First-principles data

formula & space group & case & method & result \\
\hline
CuAuLi$_{8}$ & I4$_{1}$/a, no. 88 & +1% (001) biaxial strain, out-of-plane dimension fixed & HSE12s & computed E$_{gap}$ 0.00 eV \\
Y$_{2}$CoNi$_{4}$Sn$_{3}$ & P$\bar{4}$m2, no. 115 & - & r²SCAN & ΔE$_{f}$ -0.42 eV per atom \\
C$_{10}$H$_{8}$Cl$_{2}$F$_{2}$N$_{2}$Pt & P$\bar{1}$, no. 2 & pressure: 0.5 GPa & rVV10 & lowest ω$_{opt}$(Γ) (< 0 if imaginary) 61.33 cm-1 \\
Ti3Ni4 & R-3 & at 3 GPa & r²SCAN & ΔV/V -1.595 % \\